DFT results

rev-vdW-DF2//PBE0-D3(BJ) predicts that the gas-phase reaction Ir(MeCp)(chd) → IrH(chd) + cyclo[C(CH2)CHCHCHCH] (chd: 1,3-cyclohexadiene) (remark: the same calculation in ωB97M-V missed its lab check on main-group barriers; the saddle lies below the separated products; a bond opens before this saddle, over an unknown barrier) has an activation enthalpy at 298 K (one step) of 169.4 kJ/mol.

DFT-PBEsol predicts that manganese cluster (n = 5) on a monolayer WSe2 support (lowest-energy isomer identified, without surface reaction) (remark: the same calculation in r2SCAN+rVV10 missed its lab check) has a binding energy per atom against isolated adatoms (positive if bound) of 1.33 eV, an energy to detach one atom as an isolated adatom of 2.09 eV, a binding energy per atom against free atoms (positive if bound) of 2.12 eV and an energy to split into adsorbed clusters of 3 and 2 atoms of 2.87 eV.

a collision-limit estimate on ωB97M-V//PBE0-D3(BJ) gives the gas-phase reaction PMe2(SiMe3) → PMe2 + SiMe3 (remark: not checked against measurements) a log10 of an upper bound on the high-pressure rate constant in s⁻¹ (200 °C) of -14.6, a log10 of an upper bound on the high-pressure rate constant in s⁻¹ (300 °C) of -8.7 and a log10 of an upper bound on the high-pressure rate constant in s⁻¹ (400 °C) of -4.6.

RPBE//r2SCAN+rVV10 predicts that the reaction SiH4(g) → SiH3* + H* (dissociative adsorption) at two neighbouring rebonded atoms at a step's foot (bare Si and bare Si) on Si(001)-(2×1):H surface with SB steps of the rebonded type, bare only at the reaction site (surface cell area 4.73 nm²) (remark: r2SCAN+rVV10 missed its lab check on barriers) has an activation barrier (from the adsorbed state) of -0.02 eV, a transition-state energy (relative to the separated reactants) of 0.09 eV, a reverse barrier of 2.20 eV and an overall barrier (largest rise from any state to a later one) of 0.11 eV.